ordered Zr₀.₂₅Ti₀.₇₅Si₂ [Amm2], Si-site Al (next to 2 Si, 4 Ti and 2 Zr), 1 in every 24 substituted; r²SCAN; mean density of states in a window of roughly ±0.4 eV centred on EF: 0.257 states/eV per atom
SnWO₅ [Pmc2₁]; RPBE (remark: doubtful); harmonic average of the effective mass of holes over crystal directions: 3.176 m_e
TaSiC₂ [P6₃mc], C-site N (next to 4 Ta), 1 in every 24 substituted; GGA-PBE; energy of substitution: -1.56 eV
vacancy-ordered double perovskite Rb2SnBr6 [Fm-3m], (111) surface, 6.4 Å film; GGA-PBE; ⟨dNN⟩: 2.864 Å; distance between the top and bottom atomic planes of the slab: 3.068 Å; minimum atomic pair distance r_min: 2.656 Å
luzonite-type In₀.₇₅Ga₀.₂₅As [P4̄3m], neutral Ga-on-As antisite, vs. pure elements, 32 atoms/cell; GGA-PBEsol (remark: doubtful: it includes the strain energy of another functional's geometry); defect formation enthalpy ΔHf: 1.87 eV
Sc3AlN4 [R-3m], (11-20) surface, 4.6 Å film; r²SCAN+D3(BJ)-ATM; E_vac − E_CBM: 3.19 eV
GaScO₃ [C2/m]; GGA-PBE; ΔEf: -2.70 eV per atom
SrPbHfTiO6 [I-4]; GGA-PBE (remark: doubtful); CBM effective mass: 0.88 m_e
Zr₃Mo₃Bi₂ [R32], neutral C in an interstitial position, cell size N_atoms = 32; GGA-PBE; mean density of states in a window of roughly ±0.4 eV centred on EF: 0.675 states/eV per atom
InGaAlP₃ [P3m1]; PET-MAD-S 1.6 (machine-learned potential); K0: 74 GPa
YScAlInN₄ [Pmm2]; DFT-LDA; harmonic average of the effective mass of holes over crystal directions: 0.580 m_e
Cr, (111) film, ~11 Å thick, outermost Cr replaced by Co; GGA-PBEsol; net magnetization: 0.19 μB per atom